Computed values

r2SCAN with HSE06 band edges gives Zn vacancy in KZn4P3 [R-3m] (site 6c at 0 0 0.2, in the growth that favours it most) a formation energy (EF = Eg/2) of 0.19 eV.